Simulation summary

* orthorhombic IrCoNb2 (Pmn2_1): LDA theoretical bandgap 0.00 eV
* monoclinic Mo6TaNb2 (C2/m), uniaxial strain ∥ [100]: -4.5%: PET-OMat-S (machine-learned potential) mean atomic volume 16.3 Å^3/atom
* rhombohedral Cd2BO3F (R-3c): PET-OMat-S (machine-learned potential) single-crystal elastic constant C44 2.72 GPa, ν_VRH 0.428
* tetragonal B2PAs (I-42d), uniaxial strain ∥ [001]: +0.8%: TASK hole conductivity effective mass (directional harmonic mean) 0.222 m_e
* tetragonal ordered Ge0.5Si0.5O2 (P-42_1m), +0.8% (100) biaxial strain: HSE06@PBE theoretical direct band gap 4.804 eV
* Mo4W5 (C2/m), -1% biaxial strain in the (001) plane: r²SCAN lattice parameter along the a axis 9.390 angstrom, b-axis lattice constant 4.431 angstrom, c lattice constant 8.217 angstrom, mass per unit volume 15.36 g/cc, mean distance to the closest neighbouring atom 2.709 angstrom, min. Mo–1NN distance 2.708 angstrom
* K4Li2AlGaP4 (I222), at 2 GPa: PET-MAD-S 1.6 (machine-learned potential) mean atomic volume 21.7 Å^3/atom
* triclinic C8H6N2O2Te4 (P-1), +1% (010) biaxial strain: r²SCAN+D3(BJ) lattice parameter along the a axis 4.229 angstrom, b-axis lattice constant 6.805 angstrom, c lattice constant 11.80 angstrom, mass per unit volume 3.432 g/cc, mean distance to the closest neighbouring atom 1.364 angstrom, min. H–1NN distance 1.086 angstrom
* AuInO2 (P63/mmc): HSE06 theoretical bandgap 1.07 eV
* cubic LaMg2Er (Fm-3m): LDA theoretical bandgap 0.00 eV
* tetragonal TaLuO4 (I4_1/amd): N12 absorption edge at α = 10 μm⁻¹ 5.508 eV, reflectivity at 589 nm 12.57 %, 589 nm refractive index 2.098, extinction coefficient κ (λ = 589 nm) 0.000, 193 nm refractive index 2.685, extinction coefficient κ (λ = 193 nm) 1.200
* monoclinic SnPb2CdS4 (C2/m), keeping the MgPb2SnS4 lattice: GGA-PBEsol Debye temperature derived from elastic moduli 232.8 K
* monoclinic C6N6O3 (P2_1), +0.75% (001) biaxial strain: r²SCANh theoretical direct band gap 3.764 eV
* RbSrRhF6 (F-43m): HSE06 theoretical direct band gap 4.707 eV
* tetragonal GaZr4B (P4/mcc), under 10 GPa: PET-OMat-S (machine-learned potential) mean atomic volume 17.1 Å^3/atom
* tetragonal Pd4Sr2As3 (I-4m2), under 6 GPa: HSE06 density of states N(E) averaged over approximately EF ± 0.2 eV 0.249 states/eV per atom